Crystal, Space group, Case, Functional, Remark, Net spin moment of the cell [μB], Largest spin moment on one atom [μB]
Si2N2O (disilicon dinitride oxide), Cmc21, "neutral nitrogen monovacancy (V_{N}), cell size N_atoms = 30", PBE+D3, -, 1, 0.459
t-hafnium oxide, -, "fluorine dopant on an oxygen site (F_{O}), 12.5% F-doped, under -3% (001) epitaxial strain", DFT (PBE), doubtful, 0.254, 0.026